non-crystalline SiO2 with 4.1 surface OH groups per square nanometer, p-toluidine adsorbed, A = 1.45 nm² per cell | transition-state theory on rev-vdW-DF2//r²SCAN+rVV10 (remark: not checked against measurements; one patch of a glass that a learned potential made; the slab has a lower form) | Arrhenius activation energy of molecular desorption (250 °C) 1.00 eV | log10 of the rate constant of molecular desorption in s⁻¹ (150 °C) 6.7 | log10 of the rate constant of molecular desorption in s⁻¹ (250 °C) 9.0 | log10 of the rate constant of molecular desorption in s⁻¹ (350 °C) 10.5 | log10 of the rate constant of molecular desorption in s⁻¹ (450 °C) 11.6